r2SCAN+rVV10 predicts that Y$_{3}$N$_{2}$F$_{2}$ [#166] has an average volume per atom of 14.0 Å³/atom. r2SCAN+D4 predicts that Lu$_{4}$Hf$_{3}$S$_{12}$ [#12] has an average volume per atom of 23.4 Å³/atom.